Calculated properties

- Sr2Cu3AgTe4 [C222]: DFT-HSE06 mean distance from Cu to its 8 nearest neighbours 2.848 Å